Simulation summary

(10-11)-oriented trigonal BaAl2Si2 surface (P-3m1)
functional: DFT-r2SCAN
work function Φ: 3.28 eV